First-principles data

Within RPBE ΔSCF on r2SCAN+rVV10 geometries, a Cl atom (bonded to 3 Ru of the surface) of the adsorbed product of the step TiCl4 → TiCl3* + Cl* on adsorbate-free Ru(0001) (coverage 0.99 × 10¹⁴ cm⁻²) (remark: not checked against measurements; the product may have lower forms) is found to have a Cl 2p3/2 binding energy plus the adsorbate-free surface's work function minus the 2p3/2 binding energy of Cl bonded to Ti in gaseous TiCl4 of -2.07 eV.

A Cl atom (bonded to Si of the surface) of reacted AlCl3 (split into AlCl2 (on O) and Cl (on Si)) on dried amorphous SiO2, with strained, exposed Si and 1.4 free OH per nm² (coverage 0.69 per nm²) was studied in r2SCAN ΔSCF on r2SCAN+rVV10 geometries (remark: not checked against measurements; one small patch, and a learned potential made the glass; the surface is metastable, as it has a lower form; other products may be lower), where its Cl 2p3/2 binding energy shift relative to Cl bonded to Al in gas-phase AlCl3 equals -0.67 eV, its initial-state contribution to the chlorine 2p3/2 chemical shift from chlorine bonded to aluminum in AlCl3 vapour equals 0.13 eV and its screening contribution to the Cl 2p3/2 binding energy shift with respect to Cl bound to Al in gaseous AlCl3 equals -0.80 eV.